The point defect F_O in GaInZnO4 (space group R3m, #160) (RTA at 300 K, ordered model, O site with 1 Ga and 3 Zn neighbors, q = +1, defect density 1e20 cm⁻³, without phonon-carrier scattering) was studied in PBEsol (partly with r²SCAN force constants) + T-matrix and Boltzmann transport (remark: the same calculation in r2SCAN missed its lab check on dopants that give free carriers; the defect's scattering is probably a little low; the real, disordered material conducts heat much less well), where its phonon mean free path at 50% cumulative thermal conductivity equals 190 nm.